amorphous gallium zinc oxide with an atomic Ga:Zn ratio of 1:5, Zn atom (bonded to 4 O; 3.48 Å from the defect) at an O vacancy holding two H (charge 0; as two H on metals; the missing O was bonded to 1 Ga and 3 Zn; nearest metals Ga at 1.6 Å, Zn at 2.1 Å, Zn at 2.2 Å, Zn at 3.0 Å and Zn at 3.5 Å) / DFT-r2SCAN (remark: such values missed their lab check; a learned potential made the glass; includes a lasting rearrangement of the glass) / ⁶⁷Zn NQCC (C_Q): -14.7 MHz / EFG tensor asymmetry: 0.62
amorphous InGaZnO4, Zn atom (neighbours O at 1.86, 1.99, 2.13 and 2.20 Å; nearest metal Ga at 2.91 Å; 2.14 Å from the defect) at an O vacancy (charge +2; the missing O was bonded to 2 Ga and 1 Zn; nearest metals Zn at 2.1 Å, Ga at 2.4 Å, Zn at 2.9 Å, Ga at 2.9 Å and In at 3.1 Å) / HSE06 on r2SCAN geometries (remark: such values missed their lab check; a learned potential made the glass) / ⁶⁷Zn NQCC (C_Q): -39.9 MHz / EFG tensor asymmetry: 0.67
amorphous In-Ga-Zn oxide (In:Ga:Zn = 1:4:1), Zn atom (bonded to 5 O; to 4 O without the defect; 2.57 Å from the defect) at an O vacancy holding one H (charge -1; as H on metal; the missing O was bonded to 2 Ga; nearest metals Ga at 1.9 Å, Ga at 2.3 Å, Zn at 2.6 Å, Ga at 2.9 Å and Zn at 3.0 Å) / DFT-r2SCAN (remark: such values missed their lab check; a learned potential made the glass; metals trap two of the electrons, and in HSE06 such forms are almost never as stable as charge +1) / ⁶⁷Zn NQCC (C_Q): 23.6 MHz / EFG tensor asymmetry: 0.49
amorphous gallium zinc oxide with an atomic Ga:Zn ratio of 1:1, Zn atom (bonded to 5 O; to 4 O without the defect; 3.97 Å from the defect) at an O vacancy (charge +2; the missing O was bonded to 2 Ga and 1 Zn; nearest metals Ga at 2.0 Å, Ga at 2.1 Å, Zn at 2.5 Å, Ga at 3.3 Å and Ga at 3.4 Å) / LAK on r2SCAN geometries (remark: such values missed their lab check; a learned potential made the glass) / ⁶⁷Zn NQCC (C_Q): -26.3 MHz
amorphous indium zinc oxide with an atomic In:Zn ratio of 1:2, Zn atom (bonded to 4 O; 3.20 Å from the defect) at an O vacancy with one H 3.9 Å away (charge -1; as H on metal; the missing O was bonded to 1 In and 3 Zn; the metals nearest to the vacant site are In at 1.7 Å, Zn at 1.8 Å, In at 2.4 Å, In at 2.5 Å and Zn at 3.2 Å) / DFT-r2SCAN (remark: such values missed their lab check; a learned potential made the glass; it may ionize in a larger cell; metals trap two of the electrons, and in HSE06 such forms are almost never as stable as charge +1; includes a lasting rearrangement of the glass) / ⁶⁷Zn NQCC (C_Q): -20.6 MHz / EFG tensor asymmetry: 0.66
amorphous gallium zinc oxide with an atomic Ga:Zn ratio of 2:1, Zn atom (bonded to 4 O and 1 H; to 5 O without the defect; 2.00 Å from the defect) at an O vacancy holding one H (charge -1; as H on metal; the missing O was bonded to 2 Ga and 1 Zn; nearest metals Ga at 1.7 Å, Zn at 2.0 Å, Ga at 2.5 Å, Zn at 3.0 Å and Ga at 3.1 Å) / HSE06 on r2SCAN geometries (remark: such values missed their lab check; a learned potential made the glass; metals trap two of the electrons) / ⁶⁷Zn NQCC (C_Q): 33.1 MHz
amorphous indium zinc oxide with an atomic In:Zn ratio of 2:1, Zn atom (bonded to 5 O; to 4 O without the defect; 2.84 Å from the defect) at interstitial H (charge -1; as a hydroxyl; nearest metals Zn at 2.4 Å, In at 2.5 Å, Zn at 2.8 Å, Zn at 2.8 Å and Zn at 2.9 Å) / HSE06 on r2SCAN geometries (remark: such values missed their lab check; a learned potential made the glass; it may ionize in a larger cell; metals trap two of the electrons, and in HSE06 such forms are almost never as stable as charge +1; includes a lasting rearrangement of the glass) / ⁶⁷Zn NQCC (C_Q): -9.8 MHz
amorphous gallium zinc oxide with an atomic Ga:Zn ratio of 1:2, Zn atom (neighbours O at 1.93, 1.96 and 2.03 Å; H at 1.60 Å; nearest metal Zn at 2.91 Å; 1.6 Å from the defect) at an O vacancy holding two H (charge 0; as two H on metals; the missing O was bonded to 4 Zn; nearest metals Zn at 1.6 Å, Zn at 1.8 Å, Zn at 2.3 Å, Zn at 2.6 Å and Zn at 3.4 Å) / HSE06 on r2SCAN geometries (remark: such values missed their lab check; a learned potential made the glass) / ⁶⁷Zn NQCC (C_Q): 28.1 MHz / EFG tensor asymmetry: 0.19
amorphous In-Ga-Zn-O (In:Ga:Zn = 3:2:1), Zn atom (bonded to 5 O; 3.92 Å from the defect) at an O vacancy holding one H (charge +1; as H on metal; the missing O was bonded to 1 In, 2 Ga and 1 Zn; nearest metals Ga at 1.9 Å, In at 2.4 Å, Zn at 2.5 Å, Ga at 2.6 Å and Ga at 3.5 Å) / DFT-r2SCAN (remark: such values missed their lab check; a learned potential made the glass; the sign means little, as η is near 1) / ⁶⁷Zn NQCC (C_Q): 10.5 MHz / EFG tensor asymmetry: 0.96
amorphous In-Zn oxide (In:Zn = 1:5), Zn atom (bonded to 4 O at 1.92 to 2.04 Å), defect-free, quenched sample 5 / r2SCAN with semicore states (remark: such values missed their lab check; a learned potential made the glass) / ⁶⁷Zn NQCC (C_Q): 24.2 MHz
amorphous In-Ga-Zn oxide (In:Ga:Zn = 2:1:3), Zn atom (bonded to 5 O; 2.56 Å from the defect) at interstitial H (charge +1; as a hydroxyl; nearest metals In at 2.4 Å, Zn at 2.4 Å, Zn at 2.5 Å, Zn at 2.6 Å and Zn at 2.7 Å) / HSE06 on r2SCAN geometries (remark: such values missed their lab check; a learned potential made the glass) / ⁶⁷Zn NQCC (C_Q): -7.8 MHz
amorphous In-Ga-Zn-O (In:Ga:Zn = 1:3:6), Zn atom (bonded to 4 O; 3.50 Å from the defect) at an O vacancy (charge 0; the missing O was bonded to 1 In, 1 Ga and 2 Zn; nearest metals Zn at 1.6 Å, Zn at 1.7 Å, In at 2.2 Å, Ga at 2.4 Å and Zn at 2.8 Å) / LAK on r2SCAN geometries (remark: such values missed their lab check; a learned potential made the glass) / ⁶⁷Zn NQCC (C_Q): 13.0 MHz